Calculated properties

compound	symmetry	system	functional	remark	result
CH3C(O)CHCCH2* → CH3C(O)CHCCH* + H* on Mo(321)	-	-	r²SCAN+rVV10//rev-vdW-DF2	the same calculation in rev-vdW-DF2 missed its lab check	activation energy from the adsorbed reactant 0.38 eV; saddle-point energy with respect to the gaseous reactant -4.74 eV
ligand dissociation AlH(N(CH3)3)* → AlH* + N(CH3)3* on the Al/Sc-terminated (111) facet of Al3Sc	-	-	harmonic transition-state theory on optB88-vdW//rev-vdW-DF2	the same calculation in rev-vdW-DF2 missed its lab check on barriers	log10(kf/s⁻¹) at 200 °C 8.2; log10(kf/s⁻¹) at 300 °C 9.2; log10(kf/s⁻¹) at 400 °C 9.8; log10(k_rev/s⁻¹) at 300 °C, per site at unit coverages 8.4
thermal ALD of Ir on Ir(111) from Ir(CH2CHCHCH2)Cp, then CH3CH2I, then H2	-	doses: 10 Pa for 2 s then 100 Pa for 10 s then 100 Pa for 10 s, with 5 s purges	a mean-field microkinetic model on optB88-vdW//rev-vdW-DF2 (worse than guessing on published processes)	this model missed its lab check; the model has no sink for the precursor's carbon, so any that stays limits growth; self-limited growth, with solid C favoured	net growth per cycle (GPC) of Ir at 400 °C 1.4 atoms/nm²
W(110) with 8.0×10¹⁴ cm⁻² O adsorbed on the terrace	-	etch step *WO + *O → WO2(g) (the W is an adatom, and takes O from the terrace), 1.13 nm² cell	transition-state theory on RPBE//r²SCAN+rVV10	not checked against measurements; the products lie above the transition state	log10 k for crossing the barrier at 25 °C (k in s⁻¹) 6.6; log10 k for crossing the barrier at 250 °C (k in s⁻¹) 9.1; log10 k for crossing the barrier at 600 °C (k in s⁻¹) 10.4
pristine (0001) facet of β-phase Si3N4	-	S atom (in C2H5S; bonded to C, and to N and Si of the surface) of reacted EtSH (split into C2H5S (on N and Si) and H (on Si)), coverage 0.67 per nm²	r²SCAN ΔSCF on r²SCAN+rVV10 geometries	its lab check passed, but had no case like this; the surface is metastable, as it has a lower form; other products may be lower	binding energy Eb of the sulfur 2p3/2 level with respect to the vacuum level of the surface without adsorbates (calibrated to one measured line) 170.54 eV
NH2 on Si-terminated CoSi2(111)	-	-	optB88-vdW//rev-vdW-DF2	the same calculation in rev-vdW-DF2 missed its lab check	ΔE_form (ref. NH3(g) and H2(g)) -0.85 eV
RhCl(CO)2 + SiH2Cl2 → RhH(CO)2 + SiHCl3 (gas-phase ligand exchange)	-	-	ωB97X-D3(BJ)	-	entropy of the singlet transition state for step 2 of 2 relative to the separated reactants at 298 K and 1 bar -181.8 J/(mol K); zero-point correction to the barrier measured from the separated reactants for step 2 of 2 on the singlet pathway -0.8 kJ mol⁻¹
the first transition state in the aqueous cleavage of the Si-Si bond of SiF2-Si on an edge of a ten-atom cage cut from silicon and capped with H, as on a (100) face (a cluster model of silicon) by water	-	3 further explicit waters, in pure water, associative path; at this point: Si-O forms and H transfer	B3LYP-D4/C-PCM	-	Si-Si bond distance (bond to the leaving group) 2.367 angstrom; magnitude of the imaginary vibrational frequency 357 cm⁻¹; silicon–oxygen separation along the forming bond 1.865 angstrom; ∠(incoming group···central atom–leaving group) 93 °
hydroxylated anatase TiO2(001) surface with a terminal OH density of 4.7 nm⁻²	-	reaction O-H* + InMe3 → O-InMe2* + CH4 (first ligand exchange), 1.28 nm² cell	rev-vdW-DF2//r²SCAN+rVV10	not checked against measurements	E_ads of the unreacted molecule (negative = bound) -0.77 eV; reaction energy at the most stable site found, from separated reactants to separated products -2.19 eV
wurtzite CdS	-	S-site Sb	HSE06	not checked against measurements	E_ZPL (electron capture, initial charge 0) 0.95 eV; reorganization energy for electron capture by the q = 0 defect 0.46 eV; mean phonon energy of the q → q − 1 electron-capture transition with q = 0 22 meV; Huang–Rhys factor (lower bound) for electron capture in the 0 charge state 20.7; classical electron capture barrier for charge state 0 0.13 eV; photoluminescence peak energy for radiative recombination of a conduction-band electron with the defect in charge state 0 0.49 eV
P_Ni substitutional defect at the Σ11 (113) symmetric [1-10]-tilt grain boundary in fluorite NiSi2	-	one solute atom per 0.72 nm²	RPBE	not checked against measurements	minimum segregation energy over all sites, relative to a substitutional site in bulk NiSi2 (negative if bound) -1.20 eV
an isolated pair of neutral Ba and Pb atoms	-	lowest electronic state found, relative to the separate atoms	scalar-relativistic MP2	not checked against measurements; lacks spin-orbit coupling, which matters here	interatomic potential energy U(r) at r = 1.2 Å 171.7 eV; interatomic potential energy U(r) at r = 1.3 Å 117.1 eV; interatomic potential energy U(r) at r = 1.4 Å 81.12 eV; interatomic potential energy U(r) at r = 1.5 Å 56.66 eV; interatomic potential energy U(r) at r = 1.6 Å 39.69 eV; interatomic potential energy U(r) at r = 1.8 Å 19.29 eV
Li-Ir compound LiIr	P-6m2	-	RPBE + Boltzmann transport	the same calculation in r2SCAN missed its lab check	electron-phonon resistivity at 673 K along [100] 16.3 μΩ cm; phonon-limited electrical resistivity along c at 673 K 3730 μΩ cm; phonon-limited electrical resistivity at 673 K, averaged over directions 24.4 μΩ cm
zircon-type HfSiO4	-	O-site N, charge -1, atom: Si with 1 N at 1.64 Å and 3 O at 1.64 to 1.65 Å, 1.6 Å from the defect	r²SCAN ΔSCF	such values missed their lab check; the frozen core may make Si's shifts 10 to 20% too large	Si 2p XPS chemical shift relative to the defect-free host -1.27 eV; Si 2p initial-state CLS vs. defect-free bulk -1.06 eV; final-state contribution to the Si 2p core-level shift relative to the perfect crystal -0.21 eV
ZrCl4 adsorbed on bare MgO(100)	-	coverage 0.71 per nm², intact	r²SCAN+rVV10	not checked against measurements; a bond of the surface opens	adsorption energy (negative if bound) -2.42 eV
amorphous InGaZnO4 of low density (5.24 g/cm³)	-	O atom (bonded to 1 In, 1 Ga and 1 Zn; 3.01 Å from the defect) at interstitial H (charge -1; as H on metal; nearest metals Zn at 1.7 Å, Zn at 1.8 Å, Zn at 3.5 Å, Ga at 3.6 Å and In at 3.7 Å)	r2SCAN	not checked against measurements; a learned potential made the glass; usually not the lowest form at this charge; includes a lasting rearrangement of the glass; without the cell's charged background, about 0.2 eV higher per unit of positive charge; with the core hole its sign may differ	initial-state contribution to the O 1s binding energy shift from the average over O atoms in the defect-free film -0.39 eV; initial-state ΔBE(O 1s) vs. the same atom without the defect -0.42 eV
clean InP(110) slab	-	reaction H2O(g) → OH* + H* (dissociative adsorption; OH goes to the In atom and H to the P atom) at two top atoms that surface each other across a trough (bare In and bare P), 1.47 nm² cell	r²SCAN+rVV10	charges from the smooth valence density	total Bader charge of the atoms that came from the gas (at the transition state) -0.51 e; total Bader charge of the atoms that came from the gas (with the products adsorbed) -1.05 e
aminated monoclinic HfO2(001) slab with 3.8 NH2 and 3.8 OH per nm², both in bridge sites	-	Si atom (in C3H9Si; bonded to 3 C, and to N of the surface) of reacted SiMe3Cl (split into C3H9Si (on N) and Cl (on Hf)), coverage 0.95 per nm²	PBEsol ΔSCF on r²SCAN+rVV10 geometries	its lab check passed, but had no case like this; the surface is metastable, as it has a lower form; other products may be lower	binding energy Eb of the silicon 2p3/2 level with respect to the vacuum level of the surface without adsorbates (calibrated to one measured line) 105.45 eV
wurtzite AlN alloyed with Sr and Ti at 8.33% and 8.33% of the cation sites, respectively	-	stress-free, one quasi-random Al40Sr4Ti4N48 cell	r2SCAN	not checked against measurements	lattice parameter a 3.197 angstrom; lattice constant c 5.071 angstrom
TiSi2	Fddd	interstitial F, most stable site without zero-point energy, F next to 1 Si and 2 Ti, host Si displaced off the lattice sites	r2SCAN	rough, from a coarse k-mesh	Ω_rel 13.8 Å^3
gas-phase reaction BiH2Br → BiH2 + Br	-	-	CCSD(T)//PBE0-D3(BJ)	not checked against measurements	BDE at 298 K 244.6 kJ mol⁻¹
Ag	Fm-3m	free-standing 0.77 nm diameter [111] nanowire, 19 atoms per repeat	PBEsol on rescaled r²SCAN geometries	not checked against measurements	excess energy with respect to bulk at 0 K 0.691 eV per atom; excess energy per unit nominal surface area at 0 K 1.26 J/m2
H2O* → OH* + H* on Ru(0001)	-	-	optB88-vdW//rev-vdW-DF2	not checked against measurements	reaction energy E_rxn, non-interacting separate adsorbates -0.49 eV
product complex of the gas-phase protolysis MoCp(CO)2(NO) + HCl → MoCl(CO)2(NO) + CpH	-	singlet	ωB97X-D3(BJ)	-	Mo–C distance (bond broken in the reaction) 2.44 angstrom; Mayer bond order of the Mo–C bond broken in the reaction 0.79; H–Cl distance (bond broken in the reaction) 4.93 angstrom; Mayer bond order of the H–Cl bond broken in the reaction 0.00; Mo–Cl distance (bond formed in the reaction) 2.39 angstrom; Mayer bond order of the Mo–Cl bond formed in the reaction 0.83
a-In–Ga–Zn–O with cation ratio In:Ga:Zn = 4:1:1	-	In atom (neighbours O at 2.08, 2.08, 2.10, 2.12 and 2.19 Å; nearest metal Ga at 3.01 Å; 2.25 Å from the defect) at an O vacancy (charge +2; the missing O was bonded to 3 In and 1 Zn; nearest metals In at 2.3 Å, In at 2.4 Å, In at 2.4 Å, Zn at 2.7 Å and Ga at 3.6 Å)	LAK ΔSCF on r²SCAN geometries	not checked against measurements; a learned potential made the glass; includes a lasting rearrangement of the glass; without the cell's charged background, about 0.2 eV higher per unit of positive charge	ΔEB(In 3d) with respect to the pristine-film In average -0.03 eV
Zr-Ga compound Zr2Ga3	Fdd2	r2SCAN structure, axes c < a < b	LAK	-	⟨vF⟩ 4.52 ×10⁵ m/s
CF2 adsorbed on fluorinated wurtzite ZnO(10-10), with 11.9 F per nm²	-	coverage 0.75 per nm², intact	r²SCAN+rVV10	the surface is metastable, as it has a lower form; at best metastable, as a reacted form is lower in r2SCAN+rVV10; a bond of the surface opens	shortest bond from adsorbate C to surface Zn 2.00 angstrom; shortest bond from adsorbate C to surface O 1.38 angstrom; maximum adsorption-induced C–F bond length change 0.118 angstrom
gas-phase dissociative ionization e⁻ + Ir(EtCp)(C2H4)2 → Ir(EtCp)(C2H4) + C2H4⁺ + 2 e⁻	-	-	r²SCAN-D4//ωB97X-D3(BJ)	not checked against measurements	0 K thermochemical limit for the reaction 12.32 eV
a-In–Ga–Zn–O with cation ratio In:Ga:Zn = 1:1:4	-	O atom (bonded to 1 In, 1 Ga and 2 Zn; 2.67 Å from the defect) at interstitial H (charge +1; as a hydroxyl; nearest metals Zn at 2.3 Å, Zn at 2.4 Å, Zn at 2.4 Å, In at 2.5 Å and Zn at 2.6 Å)	HSE06 on r²SCAN geometries	such values missed their lab check; a learned potential made the glass; includes a lasting rearrangement of the glass	NQCC C_Q for ¹⁷O 1.66 MHz
gas-phase dissociation CH2FCHF2⁻ (in loosely held pieces) → CHF2CH2⁻ (as loosely held pieces) + F	-	parent molecule: 1,1,2-trifluoroethane	ωB97M-V//ωB97X-D3(BJ)	not checked against measurements; the ion is at best metastable	energy change on dissociation at 0 K 2.40 eV
surface-bound Ir(PF3)2 on IrSi (011) in the b < a < c axis setting, Si-terminated	-	-	r²SCAN+rVV10//rev-vdW-DF2	the same calculation in rev-vdW-DF2 missed its lab check	formation energy (reference phases: Ir(s), HF(g), PH3(g), H2(g)) -6.49 eV
gas-phase reaction Ru(chd)(CO)2 + HOSiH2OSiH2OH → RuH(OSiH2OSiH2OH)(chd)(CO)2	-	second reactant: a molecular model of a pair of neighbouring silanols; surface modeled: silica; chd: 1,3-cyclohexadiene	PBE0-D3(BJ)//ωB97X-D3(BJ)	not checked against measurements; the new group bends back onto the metal, which a surface may not allow	ΔHr(T = 298 K) -32.8 kJ mol⁻¹